Computed values

Q: What does ωB97M-V//ωB97X-D3(BJ) give for the gas-phase dissociative ionization e⁻ + ZnCl2(py) → ZnCl(py) + Cl⁺ + 2 e⁻ (py: pyridine) (remark: not checked against measurements)?
A: The thermodynamic threshold energy at 0 K is 17.77 eV.

Task: estimate the a mean-field microkinetic model on r²SCAN+rVV10//rev-vdW-DF2 (worse than guessing on published processes) result for the Ir(Me-amd)(CO)2/H2O2 process for thermal Ir ALD on Ir(111) (doses: 10 Pa for 2 s then 100 Pa for 10 s, with 5 s purges, Me-amd: N,N'-dimethylacetamidinate) (remark: this model missed its lab check; the model has no sink for the precursor's carbon, so any that stays limits growth).
Answer: onset temperature of the ALD window in a scan from 50 to 400 °C 225 °C

Q: What does r²SCAN+rVV10 give for anatase TiO2 with 1 Al for Ti and 1 Cl for O in 8 formula units (lowest arrangement found, stress-free, space group P1, the ideal anatase cell's axes a ≤ b) (remark: not checked against measurements; the cell is polar, so this may be a frozen ferroelectric's response; includes local shifts around the defects)?
A: The ionic polarization calculated from formal charges is 7.9 μC/cm².

Q: What does HSE06 on r²SCAN geometries give for an O atom (bonded to 3 In and 1 Zn at 1.92 to 2.56 Å) in a-InGaZnO (In:Ga:Zn = 2:1:1) (defect-free, quenched sample 2) (remark: such values missed their lab check; a learned potential made the glass)?
A: The ¹⁷O quadrupolar coupling constant C_Q is 3.92 MHz.

Task: estimate the scalar-relativistic PBE0 result for an isolated system of one neutral tellurium atom and one neutral rhenium atom (lowest electronic state found, relative to the separate atoms) (remark: not checked against measurements; lacks spin-orbit coupling, which matters here).
Answer: interaction potential at an internuclear distance of 1.1 Å 198.9 eV, interaction potential at an internuclear distance of 1.2 Å 130.1 eV, interaction potential at an internuclear distance of 1.3 Å 85.83 eV, interaction potential at an internuclear distance of 1.4 Å 56.48 eV, interaction potential at an internuclear distance of 1.5 Å 36.52 eV and interaction potential at an internuclear distance of 1.6 Å 22.73 eV

Q: What does HSE06 on r²SCAN geometries give for an O atom (bonded to 1 In and 2 Zn; 2.79 Å from the defect) at interstitial H (charge -1; as H on metal; nearest metals In at 1.9 Å, In at 2.0 Å, Zn at 2.5 Å, Ga at 2.7 Å and Zn at 3.1 Å) in amorphous In-Ga-Zn oxide (In:Ga:Zn = 2:2:1) (remark: such values missed their lab check; a learned potential made the glass; usually not the lowest form at this charge; includes a lasting rearrangement of the glass)?
A: The ¹⁷O quadrupolar coupling constant C_Q is 5.58 MHz.

Q: What does HSE06 on r²SCAN geometries give for an O atom (bonded to 4 In; to 3 In without the defect; 2.96 Å from the defect) at an O vacancy holding one H (charge -1; as H on metal; the missing O was bonded to 3 In; nearest metals In at 2.1 Å, In at 2.4 Å, In at 2.5 Å, In at 3.2 Å and In at 3.6 Å) in amorphous form of In2O3 (remark: such values missed their lab check; a learned potential made the glass; it may ionize in a larger cell; metals trap two of the electrons, and in HSE06 such forms are almost never as stable as charge +1; includes a lasting rearrangement of the glass)?
A: The ¹⁷O quadrupolar coupling constant C_Q is -4.53 MHz.

Task: estimate the optB88-vdW//rev-vdW-DF2 result for NH3 adsorbed on Mo/Si-terminated tetragonal MoSi2(110) (remark: the same calculation in rev-vdW-DF2 missed its lab check).
Answer: adsorption energy E_ads (negative = bound) -1.19 eV

Q: What does rev-vdW-DF2//r²SCAN+rVV10 give for the etch step (*Si)2(*SiBr)SiBr + HCl(g) → (*Si)2SiBrCl + *SiHBr (HCl breaking the Si-Si dimer bond) on dimerized Si(100)-(2×1) with one terminal Si-Br bond per dimer atom (1.18 nm² cell) (remark: r2SCAN+rVV10 missed its lab check on barriers)?
A: The activation barrier relative to the adsorbed reactants is 1.89 eV, the transition-state energy relative to the separated reactants is 1.71 eV, the reverse activation barrier is 1.31 eV and the overall activation energy (maximum energy increase from any state to any subsequent state) is 1.89 eV.

Q: What does transition-state theory on PBEsol with r²SCAN+rVV10's prefactor give for an isolated Ru adatom on Cu(111) with 25% Ir in the top layer (remark: not checked against measurements; the added element's arrangement is assumed; the prefactor is assumed, and may be tenfold off)?
A: The adatom-surface atom exchange rate per path at 25 °C is 7.7e-05 s⁻¹, the adatom-surface atom exchange rate per path at 100 °C is 0.15 s⁻¹, the adatom-surface atom exchange rate per path at 250 °C is 870 s⁻¹ and the adatom-surface atom exchange rate per path at 400 °C is 100000 s⁻¹.

Q: What does r²SCAN+rVV10 give for perovskite-type SrTiO3 in which barium replaces 1 of the strontium atoms in 4 formula units ((110) film clamped to the lattice of SrRuO3, space group Pm) (remark: not checked against measurements; functionals give different space groups; for one orientation of the dopants)?
A: The max. O displacement from ideal site is 0.04 Å.

Q: What does r²SCAN+rVV10 give for a freestanding ZrO2 membrane with (101) faces and 8 cation layers, derived from the polar oIII polymorph (Pca2_1) (polar axis c, at +1.5% biaxial strain, with 1 × (OH⁻ added on the positive face and H⁺ added on the negative face) per 38 Å² cell) (remark: not checked against measurements)?
A: The fraction of the bulk polar displacement present at the slab centre, along the bulk polar direction is 103 %, the absolute in-plane polar displacement of the cations with respect to the anions at mid-film is 0.186 Å and the cation off-centering with respect to the anion sublattice in the middle of the film, toward the positive face is 0.210 Å.

Q: What does PBEsol give for Si on Al's site in a stack of amorphous Al2O3 between TaN(001) electrodes with 4.8 more O per nm² (2.9 Å from the electrode's outer plane at interface 1, at a site bonded to 4 O, 8.0×10¹³ per cm²) (remark: one site in one model)?
A: The number of electrons transferred from the defect to the electrode (Bader) is 0.38 and the Q_Bader(Si) is 3.20 e.

Q: What does optB88-vdW//PBE0-D3(BJ) give for the gas-phase reaction MoO2F → MoOF + O (remark: not checked against measurements)?
A: The reaction enthalpy at 298 K is 674.2 kJ mol⁻¹.

Task: estimate the r²SCAN result for a Ga atom (neighbours O at 1.79, 1.80, 1.85 and 1.89 Å; nearest metal Ga at 2.90 Å; 2.4 Å from the defect) at interstitial H (charge +1; as a hydroxyl; nearest metals Ga at 2.4 Å, In at 2.6 Å, In at 2.7 Å, In at 2.9 Å and In at 3.0 Å) in a-InGaZnO (In:Ga:Zn = 1:2:1) (remark: not checked against measurements; a learned potential made the glass; without the cell's charged background, about 0.2 eV higher per unit of positive charge; with the core hole its sign may differ).
Answer: initial-state chemical shift of the Ga 1s binding energy from its mean in the defect-free film 0.02 eV and initial-state Ga 1s core-level binding energy shift relative to the same atom in the defect-free structure 0.29 eV

Task: estimate the transition-state theory on optB88-vdW//r²SCAN+rVV10 result for the reaction Mo(cht)(CO)3 → Mo(cht)(CO)2* + CO* (Mo(cht)(CO)3 = tricarbonyl(cycloheptatriene)molybdenum) at a full inhibitor layer of 3-hexyne (bound by hexyne → C6H9* + ½ H2; 3.4 per nm²) on clean tungsten (110) surface (1.48 nm² cell, gas at 10 Pa) (remark: not checked against measurements; a product has no bond to the surface, and might desorb; an unconfirmed saddle; the product can fall back, so it assumes a further step that takes 1 s; with estimated vibrations).
Answer: log10 of the site-normalised net rate (s⁻¹) at 150 °C, parallel reactions not considered -26.8, log10 of the site-normalised net rate (s⁻¹) at 250 °C, parallel reactions not considered -25.2 and log10 of the site-normalised net rate (s⁻¹) at 350 °C, parallel reactions not considered -24.1